First-principles data

formula & system & functional & remark & result \\
\hline
gas-phase protolysis WH2Cp2 + PH3 → WH2(PH2)Cp + CpH & - & r²SCAN-D4//ωB97X-D3(BJ) & the same calculation in ωB97M-V missed its lab check on transition metals' reaction enthalpies & enthalpy of reaction at 298 K 231.6 kJ mol⁻¹ \\
gas-phase reaction SiH2(CH3)2 + H2 → SiH3CH3 + CH4 & - & ωB97M-V//ωB97X-D3(BJ) & - & enthalpy of reaction at 298 K -14.0 kJ mol⁻¹; Gibbs free energy of reaction at 100 °C and 1 bar -19.4 kJ mol⁻¹; Gibbs free energy of reaction at 200 °C and 1 bar -20.2 kJ mol⁻¹; Gibbs free energy of reaction at 300 °C and 1 bar -20.7 kJ mol⁻¹; Gibbs free energy of reaction at 400 °C and 1 bar -20.9 kJ mol⁻¹ \\
gas-phase reaction Al(C2H5)3 + HBr → Al(C2H5)2Br + C2H6 & - & PW6B95-D3(BJ)//ωB97X-D3(BJ) & - & enthalpy of reaction at 298 K -188.4 kJ mol⁻¹ \\
metathesis reaction Mo(CH2CHCH2)4 + AlCl3 → Mo(CH2CHCH2)3Cl + Al(CH2CHCH2)Cl2 in the gas phase & - & PBE0-D3(BJ)//ωB97X-D3(BJ) & not checked against measurements & enthalpy of reaction at 298 K 65.9 kJ mol⁻¹ \\
gas-phase reaction Pt(acac)2 + SiH2I2 → Pt(acac)I + SiH2IOC(CH3)(CHC(CH3)(O)) & acac: acetylacetonate & ωB97M-V//ωB97X-D3(BJ) & not checked against measurements & enthalpy of reaction at 298 K 68.1 kJ mol⁻¹; Gibbs free energy of reaction at 100 °C and 1 bar 48.6 kJ mol⁻¹; Gibbs free energy of reaction at 200 °C and 1 bar 43.4 kJ mol⁻¹; Gibbs free energy of reaction at 300 °C and 1 bar 38.2 kJ mol⁻¹; Gibbs free energy of reaction at 400 °C and 1 bar 33.0 kJ mol⁻¹ \\
metathesis reaction GaF3 + SnCl4 → GaClF2 + SnCl3F in the gas phase & - & ωB97M-V//ωB97X-D3(BJ) & not checked against measurements & enthalpy of reaction at 298 K -4.0 kJ mol⁻¹; Gibbs free energy of reaction at 100 °C and 1 bar -12.4 kJ mol⁻¹; Gibbs free energy of reaction at 200 °C and 1 bar -14.8 kJ mol⁻¹; Gibbs free energy of reaction at 300 °C and 1 bar -17.2 kJ mol⁻¹; Gibbs free energy of reaction at 400 °C and 1 bar -19.6 kJ mol⁻¹ \\
the gas-phase ligand exchange SiBr4 + GeH4 → SiHBr3 + GeH3Br & - & ωB97M-V//ωB97X-D3(BJ) & not checked against measurements & enthalpy of reaction at 298 K 6.8 kJ mol⁻¹; Gibbs free energy of reaction at 100 °C and 1 bar -5.2 kJ mol⁻¹; Gibbs free energy of reaction at 200 °C and 1 bar -8.7 kJ mol⁻¹; Gibbs free energy of reaction at 300 °C and 1 bar -12.4 kJ mol⁻¹; Gibbs free energy of reaction at 400 °C and 1 bar -16.0 kJ mol⁻¹ \\
the gas-phase oxidative addition Rh(Me-amd)(CO)2 + H2O → RhH(Me-amd)(OH)(CO)2 & Me-amd: N,N'-dimethylacetamidinate & ωB97M-V//ωB97X-D3(BJ) & this method missed its lab check on transition metals' reaction enthalpies; a species has a lower, rearranged form & enthalpy of reaction at 298 K 89.6 kJ mol⁻¹; Gibbs free energy of reaction at 100 °C and 1 bar 146.9 kJ mol⁻¹; Gibbs free energy of reaction at 200 °C and 1 bar 162.1 kJ mol⁻¹; Gibbs free energy of reaction at 300 °C and 1 bar 177.0 kJ mol⁻¹; Gibbs free energy of reaction at 400 °C and 1 bar 191.7 kJ mol⁻¹ \\
metathesis reaction ScBr3 + Al(C2H5)3 → Sc(C2H5)Br2 + Al(C2H5)2Br in the gas phase & - & PBE0-D3(BJ)//ωB97X-D3(BJ) & not checked against measurements & enthalpy of reaction at 298 K 18.0 kJ mol⁻¹ \\
the gas-phase abstraction B(CH3)3 + CF3 → B(CH2)(CH3)2 + CHF3 & - & ωB97M-V//ωB97X-D3(BJ) & - & enthalpy of reaction at 298 K -44.4 kJ mol⁻¹; Gibbs free energy of reaction at 100 °C and 1 bar -45.9 kJ mol⁻¹; Gibbs free energy of reaction at 200 °C and 1 bar -46.8 kJ mol⁻¹; Gibbs free energy of reaction at 300 °C and 1 bar -47.8 kJ mol⁻¹; Gibbs free energy of reaction at 400 °C and 1 bar -48.9 kJ mol⁻¹ \\
gas-phase reaction Ta(OH)3F2 + H2O → Ta(OH)4F + HF & - & ωB97M-V//ωB97X-D3(BJ) & this method missed its lab check on transition metals' reaction enthalpies & enthalpy of reaction at 298 K 37.5 kJ mol⁻¹; Gibbs free energy of reaction at 100 °C and 1 bar 43.8 kJ mol⁻¹; Gibbs free energy of reaction at 200 °C and 1 bar 45.2 kJ mol⁻¹; Gibbs free energy of reaction at 300 °C and 1 bar 46.5 kJ mol⁻¹; Gibbs free energy of reaction at 400 °C and 1 bar 47.5 kJ mol⁻¹ \\
gas-phase abstraction from Zn(C2H5)2 by NH2 to form Zn(CH3CH)(C2H5) and NH3 & - & PW6B95-D3(BJ)//ωB97X-D3(BJ) & - & enthalpy of reaction at 298 K -50.8 kJ mol⁻¹ \\
gas-phase reaction CrO2Cl2 + HI → CrO2ClI + HCl & - & CCSD(T)//ωB97X-D3(BJ) & the same calculation in ωB97M-V missed its lab check on transition metals' reaction enthalpies & enthalpy of reaction at 298 K -14.4 kJ mol⁻¹ \\
vapor-phase oxidative addition (OA) step CoCl2 + H2O → CoH(OH)Cl2 & - & PBE0-D3(BJ)//ωB97X-D3(BJ) & the same calculation in ωB97M-V missed its lab check on transition metals' reaction enthalpies; a species has a lower, rearranged form & enthalpy of reaction at 298 K 238.4 kJ mol⁻¹ \\
homogeneous gas reaction In(CH3)3 + O → In(CH2)(CH3)2 + OH (abstraction by O) & - & CCSD(T)//ωB97X-D3(BJ) & - & enthalpy of reaction at 298 K -7.6 kJ mol⁻¹ \\
gas-phase protolytic release of MeCpH from MeCpPtMe3 by HBr, leaving Pt(CH3)3Br & MeCpH: 1-methylcyclopentadiene & r²SCAN-D4//ωB97X-D3(BJ) & the same calculation in ωB97M-V missed its lab check on transition metals' reaction enthalpies & enthalpy of reaction at 298 K 15.2 kJ mol⁻¹ \\